First-principles data

Within DFT (PBEsol), Rb2SBr4 (space group I4/mmm) is found to have a formation energy of -1.14 eV per atom.
Within HSE06+D3, BI3 (space group P63/m) (at 8 GPa) is found to have a calculated electronic band gap of 2.54 eV.
PbSnO3 (lead metastannate) (space group R-3) (at 10 GPa) was studied in r2SCAN meta-GGA, where its CBM effective mass equals 0.53 m₀.
Within DFT (PBEsol), CoCu6Al7 (space group P2/m) (-0.75% biaxial strain in the (001) plane) is found to have a cell volume per atom of 12.5 Å³/atom.
Within DFT (PBEsol), Ti2W5 (space group Fmmm) is found to have a calculated electronic band gap of 0.00 eV.
Within BEEF-vdW, Nb2TaC2 (space group C2/c) is found to have a formation energy of -0.60 eV per atom.
Within HSE06 hybrid DFT, HfZrNbSb (space group I4/mmm) (on the lattice of ZrTiNbSb) is found to have a calculated electronic band gap of 0.00 eV.
Within HSE06 hybrid DFT, Ti4MoGa (space group P4/mcc) is found to have an electronic DOS in a window of about ±0.4 eV centered on the Fermi energy of 0.808 states/eV per atom, a Voigt–Reuss–Hill shear modulus of 40.76 GPa, an isotropic Young's modulus in the Voigt–Reuss–Hill (VRH) scheme of 111.2 GPa, an elastic stiffness constant C11 of 169.5 GPa, an elastic stiffness constant C12 of 133.1 GPa and an elastic stiffness constant C13 of 96.53 GPa.